HISS predicts that the (001) Bi4Ti surface (#15) (film thickness 6.8 Å) (remark: doubtful) has a calculated smallest valence-to-conduction band gap at the same k-point of 0.450 eV.